Q: What does r²SCAN+rVV10 give for amorphous Si$_{20.7}$Al$_{13.8}$La$_{6.1}$O$_{36.3}$N$_{23.2}$ (remark: a learned potential made the glass)?
A: The high-frequency dielectric constant is 3.47 and the ε$_{s}$ is 10.5.

Q: What does r²SCAN+rVV10 give for amorphous Zr$_{17.7}$Hf$_{15.7}$O$_{66.7}$ (remark: a learned potential made the glass)?
A: The high-frequency dielectric constant is 4.59 and the ε$_{s}$ is 22.6.

Task: estimate the r²SCAN+rVV10 result for amorphous Si$_{18.2}$Y$_{10.5}$La$_{7.6}$O$_{63.6}$ (remark: a learned potential made the glass).
Answer: high-frequency dielectric constant 3.15 and ε$_{s}$ 12.1

Q: What does r²SCAN+rVV10 give for amorphous Ca$_{14.5}$Al$_{13.3}$Si$_{12.5}$O$_{59.6}$ (remark: a learned potential made the glass)?
A: The high-frequency dielectric constant is 2.68 and the ε$_{s}$ is 8.58.

Q: What does r²SCAN+rVV10 give for amorphous Al$_{18.8}$Si$_{13}$La$_{6.5}$O$_{56.7}$N$_{4.9}$ (remark: a learned potential made the glass)?
A: The high-frequency dielectric constant is 2.99 and the ε$_{s}$ is 10.1.

Task: estimate the r²SCAN+rVV10 result for amorphous Ta$_{17}$Ba$_{8.3}$Si$_{5.7}$Zr$_{2.3}$O$_{66.7}$ (remark: a learned potential made the glass).
Answer: high-frequency dielectric constant 3.58 and ε$_{s}$ 15.5

Task: estimate the r²SCAN+rVV10 result for amorphous Hf69Si31 oxide (remark: a learned potential made the glass).
Answer: high-frequency dielectric constant 3.67 and ε$_{s}$ 13.6

Task: estimate the r²SCAN+rVV10 result for amorphous Si$_{25}$B$_{10.2}$Ca$_{2.7}$O$_{50.3}$N$_{11.8}$ (remark: a learned potential made the glass).
Answer: high-frequency dielectric constant 2.56 and ε$_{s}$ 5.41